Simulation summary

W2Mo2Se7Te (Cm)
functional: r²SCAN+rVV10
ΔH_f: -0.62 eV per atom

titanium tin sulfide TiSnS4 (Imma)
functional: MACE-MPA-0 (machine-learned potential)
ΔH_f: -0.80 eV per atom

Cd3SeTe2 (P3m1), P3m1 atomic arrangement with 17% mixed pairs
functional: PET-OMAD-S+D3(BJ) (machine-learned potential)
ΔH_f: -0.33 eV per atom

Ga4AlAs5 (I-4)
functional: PBE+D3
ΔH_f: -0.40 eV per atom

SnPdTe2S2 (P2/m)
functional: r²SCAN+rVV10
remark: doubtful: it includes the strain energy of another functional's geometry
ΔH_f: -0.29 eV per atom

Mn-Co-Ni compound MnCoNi2 (Pmmm)
functional: PET-OMat-S (machine-learned potential)
ΔH_f: -0.02 eV per atom

Cr-Co compound CrCo2 (I4/mmm)
functional: PET-OMat-S (machine-learned potential)
ΔH_f: 0.09 eV per atom

hafnium carbide HfC (P63/mmc)
functional: PBEsol
remark: doubtful: it includes the strain energy of another functional's geometry
ΔH_f: -0.67 eV per atom
expt.: HfC (fcc, Fm-3m): formation enthalpy = -209.7 kJ/mol